First-principles data

Within DFT (r2SCAN), wurtzite-stannite Cu2MnGeS4 is found to have a c_v at 298 K of 0.471 J g⁻¹ K⁻¹.
Cd4Te3Se (Pmm2) was studied in r²SCAN+rVV10, where its c_v at 298 K equals 0.213 J g⁻¹ K⁻¹.
YCu2O4 (C2/c) was studied in DFT (r2SCAN), where its c_v at 298 K equals 0.482 J g⁻¹ K⁻¹.
Ba2BiVO6 (Cmc21) was studied in DFT (r2SCAN), where its c_v at 298 K equals 0.321 J g⁻¹ K⁻¹.